First-principles data

| Crystal | Space group | Case | Theory | Average outward displacement of the defect's nearest neighbors [Å] | max. displacement of host atoms [Å] |
|---|---|---|---|---|---|
| MgAuIn | P-62m | neutral Au-on-Mg antisite, 27-atom cell | r2SCAN meta-GGA | 0.003 | 0.197 |